Compound & Space group & Case & Method & Result \\
\hline
Yb4As3(100) surface & I-43d & a half-occupied layer of As termination above 2 Yb & r²SCAN+rVV10 & surface energy 1.36 J/m2 \\
Hf3N4 (hafnium(IV) nitride) & C2/m & (201) slab, N termination above Hf, from the bulk band edges & HSE06 hybrid DFT & electron affinity 4.19 eV \\
NbVF6(101) surface & P-1 & a half-occupied layer of F termination above F & r²SCAN+U & moment within spheres of topmost atoms (Nb) 0.46 μB; moment within spheres of topmost atoms (V) 2.21 μB \\
ordered Mg0.5Cd0.5Te(30-1) surface & Cm & MgCdTe2 termination above MgCdTe2, from the bulk band edges & r²SCAN+rVV10 & electron affinity 3.80 eV \\